Simulation summary

| Compound | Symmetry | Method | Remark | Energy of formation [eV per atom] |
|---|---|---|---|---|
| MgPb3S3Se | R3m | r²SCAN+rVV10+SOC | - | -0.82 |
| indium scandium aluminum nitride InScAlN3 | C2/m | DFT (LDA) | doubtful: it includes the strain energy of another functional's geometry | -1.41 |